First-principles data

LaSnBi (Cmcm), (021) surface
functional: r²SCAN
work function: 4.29 eV

Ti-Pb compound Ti<sub>5</sub>Pb<sub>3</sub> (No. 63), (111) surface
functional: r²SCAN
work function: 3.92 eV

Sr-Pd-Al compound SrPd<sub>2</sub>Al<sub>2</sub> (No. 139), (105) surface
functional: PBEsol
work function: 3.30 eV

Sr-Al compound SrAl<sub>3</sub> (No. 63), (131) surface
functional: r²SCAN
work function: 3.73 eV

As3Se2 (R-3m), (01-12) surface
functional: r2SCAN+rVV10
work function: 4.85 eV

Lu<sub>3</sub>As<sub>2</sub>Se (No. 71), (010) surface
functional: r²SCAN
work function: 2.92 eV

Tc<sub>5</sub>Si<sub>3</sub> (technetium silicide) (No. 123), (110) surface
functional: r²SCAN
work function: 4.54 eV

Zr-Mo compound Zr<sub>5</sub>Mo (No. 12), (310) surface
functional: r²SCAN
work function: 3.87 eV

Ba-Pd compound BaPd<sub>5</sub> (No. 191), (21-30) surface
functional: r²SCAN
work function: 3.60 eV

Ni<sub>5</sub>SiTe<sub>2</sub> (No. 139), (001) surface, without spin polarization
functional: r2SCAN+rVV10
work function: 4.25 eV

SnPo (Fm-3m), (100) surface
functional: r2SCAN+rVV10
work function: 4.04 eV

Ta<sub>2</sub>WB<sub>2</sub> (tantalum tungsten boride) (No. 127), (211) surface
functional: r²SCAN
work function: 4.25 eV

KMg2SbP (P4/nmm), (101) surface
functional: r2SCAN+rVV10
work function: 2.53 eV

Bi<sub>2</sub>Sb (bismuth antimonide) (No. 51), (011) surface
functional: r2SCAN+rVV10
work function: 4.23 eV

Ti<sub>5</sub>SnTe<sub>2</sub> (titanium tin telluride) (No. 140), (112) surface
functional: r2SCAN+rVV10
work function: 3.67 eV

Sc-Hf-Nb compound ScHfNb<sub>4</sub> (No. 164), (11-20) surface
functional: PBEsol
work function: 4.32 eV